Within PET-OMat-S+D3(BJ) (machine-learned potential), MgAl2Se4 (I422, #97) is found to have a formation energy of -0.81 eV per atom.
β-Ge3N4 (P63/m, #176) (ε_biax = -2% in the (10-10) plane) was studied in M05-2X, where its calculated smallest direct gap equals 7.284 eV.
Within PET-OMat-S (machine-learned potential), TaWCu2 (Pm, #6) is found to have a shear modulus (Hill average) of 50.39 GPa, a Young's modulus (Hill average) of 139.4 GPa, a Poisson's ratio (Hill average) of 0.383, a longitudinal speed of sound in a polycrystal of 4.350 km/s, a transverse speed of sound in a polycrystal of 1.892 km/s and an elastic Debye temperature of 260.9 K.
Within DFT (r2SCAN), ordered Sn0.5Ge0.5 (Pmm2, #25) is found to have a calculated band gap of 0.00 eV.
Within PBEsol+DMFT, RhAsSe (P213, #198) (pressurized to 10 GPa) is found to have a largest lasting moment of a d shell in the paramagnet of 0.008 μB and a largest instantaneous moment of a d shell of 1.165 μB.
In7Sn2 (P-31m, #162) was studied in DFT (LDA), where its calculated band gap equals 0.00 eV.
LaIrH6 (R-3m) (+1.2% biaxial strain in the (11-20) plane) was studied in MACE-MPA-0 (machine-learned potential), where its volume equals 9.7 Å³ per atom.
Within hybrid DFT (HSE06), ordered AlP0.25Sb0.75 (P3m1, #156) is found to have a calculated smallest direct gap of 0.794 eV.
K2CaCdBi2 (P-4m2, #115) was studied in DFT-PBEsol, where its lowest optical phonon at the zone centre (negative if imaginary) equals 54.96 cm⁻¹, its mean lattice thermal conductivity at 300 K equals 1.141 W/(m K), its lattice thermal conductivity across the c axis at 300 K equals 1.398 W/(m K), its lattice thermal conductivity along the c axis at 300 K equals 0.626 W/(m K) and its mean lattice thermal conductivity at 300 K with a single isotope of each element equals 1.145 W/(m K).
Within hybrid DFT (HSE06), AlB2-type HfB2 (P6/mmm, #191) (+3% uniaxial strain parallel to [11-20]) (remark: without LO-TO splitting) is found to have a highest zone-center phonon of 822 cm⁻¹.
TaMoRhPt (Pmmm, #47) was studied in DFT-PBEsol, where its lowest optical phonon at the zone centre (negative if imaginary) equals 122.2 cm⁻¹.
Within TASK, Bi4Sb2S3 (P-3m1, #164) (ε_biax = +1.5% in the (0001) plane) is found to have a calculated smallest direct gap of 1.047 eV.
Within DFT (r2SCAN), Cu2SnS2Se (Cmc21) (remark: without LO-TO splitting) is found to have a highest zone-center phonon of 348 cm⁻¹.
Within DFT (r2SCAN), PbS (R3m) is found to have a lowest optical phonon at the zone centre (negative if imaginary) of 36.48 cm⁻¹.
Within DFT (r2SCAN), Na3AgAu2C6 (C2/m, #12) is found to have an electron effective mass of 0.30 electron masses.
Within DFT-PBEsol, Be5Ti (P6/mmm, #191) is found to have a density of states within about 0.2 eV of the Fermi level of 0.321 states/eV per atom, a shear modulus (Hill average) of 136.9 GPa, a Young's modulus (Hill average) of 303.9 GPa, an elastic constant C11 of 289.2 GPa, an elastic constant C12 of 64.17 GPa and an elastic constant C13 of 39.85 GPa.
BaAu2SiO3Se (P1) was studied in DFT-PBEsol, where its bulk modulus equals 38 GPa.
V4FeW3 (Im-3m, #229) (shear strain of +1.8% between the [110] and [001] directions) was studied in r²SCAN+rVV10, where its density of states within about 0.2 eV of the Fermi level equals 0.471 states/eV per atom.
TaAlCo4 (F-43m, #216) (fixed TaNiCo4 cell) was studied in PBEsol+DMFT, where its largest lasting moment of a d shell in the paramagnet equals 0.255 μB, its largest instantaneous moment of a d shell equals 1.456 μB and its mass enhancement of the quasiparticles equals 1.454.
MgZnGeSe3S (P1, #1) was studied in DFT-PBEsol, where its formation energy equals -0.66 eV per atom.
Co3Al2Ge2 (Immm, #71) (fixed Co3Ga2Ge2 cell) was studied in DFT-PBEsol (remark: without LO-TO splitting), where its highest zone-center phonon equals 378 cm⁻¹.
TaNb2 (Cmmm, #65) was studied in PET-MAD-S 1.6 (machine-learned potential), where its shear modulus (Hill average) equals 21.89 GPa, its Young's modulus (Hill average) equals 61.77 GPa, its Poisson's ratio (Hill average) equals 0.411, its longitudinal speed of sound in a polycrystal equals 3.608 km/s, its transverse speed of sound in a polycrystal equals 1.402 km/s and its elastic Debye temperature equals 179.8 K.
TiFeIrIn (F-43m, #216) was studied in MACE-MPA-0 (machine-learned potential), where its highest zone-centre vibration of the computed cell equals 220.3 cm⁻¹.
Within BLYP, FeIr3 (P4/mmm, #123) is found to have a magnetic moment of 0.00 μB per atom.